DFT results

Calculations on YCm4N5 (space group #87) with r²SCAN yield a mean Bader basin volume (Y) of 13.3 Å³, a mean Bader basin volume (Cm) of 17.6 Å³ and a mean Bader basin volume (N) of 14.7 Å³.